## RuAl (CsCl prototype), Σ5 (210)[001] symmetric tilt GB, Si on Ru site, area per solute atom of 1.19 nm²
RPBE results
remark: not checked against measurements
impurity segregation energy at the most favourable site with respect to a substitutional lattice site in bulk RuAl (negative = exothermic): -2.23 eV